First-principles data

| formula | space group | system | method | remark | result |
|---|---|---|---|---|---|
| Nb4Se3S5 | Cm | Cm order with 50% unlike pairs | r²SCAN+D3(BJ) | - | formation energy -1.14 eV/atom |
| Ba4ZnAg2Al | Pmm2 | Pmm2 order with 50% unlike pairs | optPBE-vdW | - | computed band gap 0.00 eV |
| S₃Se₂TeZr₃ | #8 | - | GFN1-xTB (tight binding) | - | computed smallest direct gap 0.237 eV |
| PbSSnTe | #119 | - | GGA-PBEsol | - | reflectance at 589 nm 64.78 %; refractive index at 589 nm 4.726; extinction coefficient at 589 nm 4.570; refractive index at 193 nm 1.293; extinction coefficient at 193 nm 1.804 |
| Li₅PTe | #123 | - | MS2 | - | formation energy -0.82 eV/atom |
| Al₄Ru₂TaTi | #99 | - | HSE06 | doubtful: it includes the strain energy of another functional's geometry | formation energy -0.46 eV/atom |
| Sc2CuAgO4 | P-6m2 | - | r²SCAN | - | shear modulus (Hill average) 42.64 GPa; Young's modulus (Hill average) 116.3 GPa; elastic constant C11 219.0 GPa; elastic constant C12 70.41 GPa; elastic constant C13 93.93 GPa |
| Co₂HfIn₂Ir₂Zr | #115 | biaxially strained by -0.8% in the (001) plane | GGA-PBEsol | - | magnetic moment 0.25 μB/atom |
| O₄Si₃ | #14 | - | HSE12s | - | computed band gap 1.04 eV |
| CoCu₃Ni₄ | #65 | with the lattice vectors of CoNi₄Ag₃ | r²SCAN | - | density of states within about 0.2 eV of the Fermi level 0.916 states/eV per atom; spin polarisation near the Fermi level -67.39 %; largest spin moment on one atom 2.233 μB |
| C₆HI₂N₃O₆ | #5 | - | SevenNet-l3i5+D3(BJ) (machine-learned potential) | - | shear modulus (Hill average) 4.97 GPa; Young's modulus (Hill average) 13.30 GPa; Poisson's ratio (Hill average) 0.340 |
| Br₂H₄O₂Sr | #12 | - | GGA-PBEsol | - | volume 20.8 Å³/atom |
| CoCu₄In | #216 | - | GGA-PBEsol | - | volume 12.9 Å³/atom |
| FeGaI₆ | #8 | at 1 GPa | LDA | - | largest spin moment on one atom 3.365 μB |
| monoclinic indium tantalate | - | +1% (001) biaxial strain, out-of-plane dimension fixed | r²SCAN | - | electron effective mass 1.03 m_e |
| Cl₂O | #141 | at 0.5 GPa | HSEsol | - | computed band gap 3.01 eV |